## Ca3SO5 in Imm2
MACE-MPA-0 (machine-learned potential) results
Hill shear modulus: 31.16 GPa
aggregate Young's modulus Y (VRH): 82.43 GPa
highest Γ-point phonon frequency of the simulation cell: 835.5 cm-1
Poisson's ratio (Hill): 0.323
polycrystalline longitudinal elastic wave velocity vl: 6.459 km s⁻¹
transverse sound velocity vt of the polycrystalline aggregate: 3.305 km s⁻¹

## Al1 Rh3(1 0 0) surface in I4/mmm, film thickness 7.6 Å
HSE06 results
remark: doubtful: it includes the strain energy of another functional's geometry
surface formation energy: 2.47 J m-2

## Cu3BiS4 in I-42m, Co substituting for Cu (site 1 of 2), 16.7% Co
GGA-PBEsol results
electronic density of states near the Fermi level (within about 0.4 eV): 0.573 states/eV per atom

## TaIrZn2 in F-43m, (110) surface, 8.7 Å film
GGA-PBEsol results
surface formation energy: 2.08 J m-2

## chromium aluminum carbide (Cr2AlC) in R3m
OFR2 results
electronic density of states near the Fermi level (within about 0.4 eV): 0.862 states/eV per atom

## La2Pt3GaSi4 in P-4m2, neutral Si vacancy (site 2 of 3), 30-atom cell
BEEF-vdW results
electronic density of states near the Fermi level (within about 0.4 eV): 0.404 states/eV per atom

## Ga1 Sb3 Sn1 Zn1(0 1 0) surface in Imm2, film thickness 8.9 Å
BEEF-vdW results
ionization energy: 4.66 eV

## As1 Na2 Rb1 in Pmmn
r²SCAN results
ΔEf: -0.50 eV/atom

## Pd1 Ta1 in P4/nmm, platinum substituting for palladium (Pt_Pd), 1 of 16 replaced
optPBE-vdW results
remark: doubtful: it includes the strain energy of another functional's geometry
substitutional energy: -0.61 eV

## Mg3Au in P63cm
TM results
remark: doubtful: it includes the strain energy of another functional's geometry
ΔEf: -0.32 eV/atom

## Na2ZnSiSe4 in I-4, (100) surface, 13.3 Å film
HISS results
ionization energy: 6.71 eV

## ordered Ba0.5Sr1.5Zn4AlSn3 in Fmm2
PET-MAD-S 1.6 (machine-learned potential) results
K0: 51 GPa

## Ge6 Mo2 Ti1 in C222
r²SCAN+rVV10 results
electronic density of states near the Fermi level (within about 0.4 eV): 0.366 states/eV per atom

## KLi2AcBi2 in P-3m1
HSE06 results
computed width of the largest electronic gap close to EF: 1.063 eV
computed HOMO-LUMO gap: 1.063 eV

## B11 TiAg in P4/nmm, zirconium substituting for titanium (Zr_Ti), 1 of 16 replaced
r²SCAN+SOC results
electronic density of states near the Fermi level (within about 0.4 eV): 0.520 states/eV per atom

## Cl1 Cu1 I1 in P-1
HSE06 results
electronic density of states near the Fermi level (within about 0.2 eV): 0.401 states/eV per atom